According to HSE06 hybrid DFT, Ga substituting for In (next to 3 As and 1 P) in In2Al4P3As3 (space group P3m1) (1 in 8) has a substitution energy of -0.48 eV.
At the r2SCAN+rVV10 level, an As atom occupying a Ge lattice site (AsGe) (site 4 of 5) in tin germanide (SnGe5) (space group P63mc, no. 186) (1 out of 40) (remark: doubtful) shows a substitution energy of 0.38 eV.
At the PET-OMat-S (machine-learned potential) level, an As atom occupying a Bi lattice site (AsBi) in intermetallic Pt5GaBi (space group P4/mmm, no. 123) (1 out of 4) shows a substitution energy of 0.01 eV.
According to BEEF-vdW, a Ru atom occupying a Fe lattice site (RuFe) (next to 8 Fe) in intermetallic Fe3Al (space group Fm-3m, no. 225) (1 out of 24) (remark: doubtful: it includes the strain energy of another functional's geometry) has a substitution energy of 0.54 eV.